First-principles data

formula & space group & case & theory & smallest Christoffel matrix eigenvalue ρv² over all directions at 10% tensile strain [GPa] & smallest Christoffel matrix eigenvalue ρv² over all directions at 12.5% tensile strain [GPa] \\
\hline
TiSi$_{2}$ & Cmcm & C49 structure, axes a < c < b, in tension along [001], other stresses relaxed & r2SCAN meta-GGA & 51.7 & 34.3 \\